Computed values

Compound & System & Functional & Remark & Result \\
\hline
bare m-ZrO₂(1̄11) surface & F atom (in F3Si; bonded to Si; one of 2 alike) of reacted SiF4 (split into F3Si (on O and Zr) and F (on Zr)), at a coverage of 0.75/nm² & r2SCAN ΔSCF on r2SCAN+rVV10 geometries & not checked against measurements; other products may be lower & F 1s binding energy shift relative to F bonded to Si in gas-phase SiF₄ -2.01 eV; initial-state contribution to the F 1s core-level shift relative to F bonded to Si in gas-phase SiF₄ -0.63 eV; F 1s core-level shift minus its initial-state part, relative to F bonded to Si in gas-phase SiF₄ -1.38 eV \\
clean (111) surface of rhodium & F atom (bonded to 3 Rh of the surface) of the adsorbed product of the step MoF6 → MoF5* + F*, at a coverage of 1.01/nm² & PBEsol ΔSCF on r2SCAN+rVV10 geometries & not checked against measurements; the product may have lower forms & F 1s core-level shift (CLS) from F bound to Mo in gas-phase MoF₆ after conversion to the vacuum scale by adding the adsorbate-free surface's work function -4.98 eV \\
amorphous Al2O3 with 7.2 OH per nm² & F atom (bonded to Al of the surface) of reacted XeF2 (split into Xe (with no bond to the surface) and 2 × F (on Al)), coverage 0.90 per nm² & PBEsol ΔSCF on r2SCAN+rVV10 geometries & not checked against measurements; one small patch, and a learned potential made the glass; the surface is metastable, as it has a lower form; other products may be lower & F 1s binding energy shift relative to F bonded to Xe in gas-phase XeF₂ -1.65 eV \\
dried non-crystalline SiO₂ with strained, surface-exposed Si and free OH at an areal density of 1.4 nm⁻² & F atom (in FN; bonded to N; accepting an H bond from O) of reacted NF3 (split into FNO (with O from the slab, with no bond to the surface) and 2 × F (on Si)), at a coverage of 0.69/nm² & PBEsol ΔSCF on r2SCAN+rVV10 geometries & not checked against measurements; one small patch, and a learned potential made the glass; the surface is metastable, as it has a lower form; other products may be lower; less sure, as electrons probably drifted into a level that the hole pulls down & F 1s binding energy shift relative to F bonded to N in gas-phase NF₃ -4.36 eV \\
bare RuAl(110) & F atom (in F3Si; bonded to Si; one of 2 alike) of reacted SiF4 (split into F3Si (on Ru) and F (on Al and Ru)), coverage 1.00 per nm² & r2SCAN ΔSCF on r2SCAN+rVV10 geometries & not checked against measurements; other products may be lower & F 1s core-level shift (CLS) from F bound to Si in gas-phase SiF₄ after conversion to the vacuum scale by adding the adsorbate-free surface's work function -4.60 eV; initial-state component of the F 1s binding energy shift with respect to F bound to Si in gaseous SiF₄, vacuum-referenced by adding the adsorbate-free surface's work function -1.80 eV; F 1s final-state shift (screening part only) vs. Si-bonded F in SiF₄(g), after adding the adsorbate-free surface work function -2.80 eV \\
hexagonal germanium dioxide & F_O, charge -1, atom: F with 1 Ge at 1.88 Å, part of the defect & HSE06 ΔSCF on r2SCAN geometries & such values missed their lab check, which had only other elements & ΔEB(F 1s) relative to F_O (q = +1) -5.17 eV \\
hydroxylated monoclinic HfO2(-111), with 2.3 terminal OH and 2.3 bridging OH per nm² & F atom (bonded to C; one of 2 alike) of intact adsorbed CHF3, coverage 0.76 per nm² & r2SCAN ΔSCF on r2SCAN+rVV10 geometries & not checked against measurements & F 1s binding energy shift relative to F bonded to C in gas-phase CHF₃ -0.84 eV; initial-state contribution to the F 1s core-level shift relative to F bonded to C in gas-phase CHF₃ 0.33 eV; F 1s core-level shift minus its initial-state part, relative to F bonded to C in gas-phase CHF₃ -1.17 eV \\
uncovered (111) face of CoSi₂ with a terminal silicon–cobalt–silicon trilayer & F atom (in F5W; bonded to W, and to Si of the surface; one of 2 alike) of reacted WF6 (split into F5W (on Co and Si) and F (on Si)), at a coverage of 0.91/nm² & r2SCAN ΔSCF on r2SCAN+rVV10 geometries & not checked against measurements; other products may be lower & F 1s core-level shift (CLS) from F bound to W in gas-phase WF₆ after conversion to the vacuum scale by adding the adsorbate-free surface's work function -2.67 eV; initial-state component of the F 1s binding energy shift with respect to F bound to W in gaseous WF₆, vacuum-referenced by adding the adsorbate-free surface's work function -0.23 eV; F 1s final-state shift (screening part only) vs. W-bonded F in WF₆(g), after adding the adsorbate-free surface work function -2.44 eV \\
bare, unpassivated (001) surface of the C54 polymorph of TiSi₂ & F atom (bonded to C; F-C 1.34 Å; one of 2 alike) of intact adsorbed hexafluoroacetylacetone (enol), at a coverage of 0.64/nm² & PBEsol ΔSCF on r2SCAN+rVV10 geometries & not checked against measurements; the thin slab distorts; the surface is metastable, as it has a lower form & core-level F 1s binding-energy shift (relative to F bonded to C in gaseous Hhfac, 1.34 Å from its heavy neighbour, after adding the adsorbate-free surface's work function) -1.96 eV \\
NH₂/NH₃-terminated AlN(0001) (3:1, one adsorbate on each top Al atom) & F atom (bonded to Al of the surface; accepting an H bond from N) of reacted XeF2 (split into Xe (with no bond to the surface), F (with no bond to the surface) and F (on Al)), at a coverage of 1.00/nm² & HSE06 ΔSCF on r2SCAN+rVV10 geometries & not checked against measurements; the slab has an unscreened polarization field; other products may be lower & F 1s binding energy shift relative to F bonded to Xe in gas-phase XeF₂ -2.56 eV \\
clean (111) surface of iridium & F atom (bonded to Ir of the surface; one of 2 alike) of reacted F2 (split into 2 × F (on Ir)), at a coverage of 0.98/nm² & RPBE ΔSCF on r2SCAN+rVV10 geometries & not checked against measurements; other products may be lower & F 1s BE shift vs. F bound to F in F₂(g), with the adsorbate-free surface's work function added -9.45 eV \\
bare Si(100) in the p(2×2) buckled-dimer reconstruction & F atom (bonded to Si of the surface; one of 3 alike) of reacted SF4 (split into FS (on Si) and 3 × F (on Si)), at a coverage of 0.85/nm² & PBEsol ΔSCF on r2SCAN+rVV10 geometries & not checked against measurements; other products may be lower & chemical shift ΔEb of the F 1s photoelectron line against its mean position for the different S-bonded F atoms in SF₄ vapour -3.57 eV \\